Computed values

r2SCAN gives Nb2RhIrGe2 (Pm, monoclinic) a bulk over shear modulus of 2.45, a longitudinal sound speed of 5.57 km/s, a transverse sound speed of 2.86 km/s, a mean sound speed of 3.20 km/s, a Debye temperature of 366 K and a minimum lattice thermal conductivity of 0.93 W/(m K). r2SCAN predicts that La17Al4Ge9N33 (F-43m, cubic) has a bulk over shear modulus of 2.36, a longitudinal sound speed of 5.86 km/s, a transverse sound speed of 3.05 km/s, a mean sound speed of 3.41 km/s, a Debye temperature of 410 K and a minimum lattice thermal conductivity of 1.1 W/(m K). r2SCAN gives Sr2NiGe3 (Pmm2, orthorhombic) (remark: metallic, and in good metals electrons carry most of the heat) a bulk over shear modulus of 1.56, a longitudinal sound speed of 4.55 km/s, a transverse sound speed of 2.68 km/s, a mean sound speed of 2.97 km/s, a Debye temperature of 308 K and a minimum lattice thermal conductivity of 0.67 W/(m K). r2SCAN gives Ca2YTaO6 (Pc, monoclinic) a bulk over shear modulus of 1.90, a longitudinal sound speed of 6.24 km/s, a transverse sound speed of 3.47 km/s, a mean sound speed of 3.87 km/s, a Debye temperature of 489 K and a minimum lattice thermal conductivity of 1.3 W/(m K).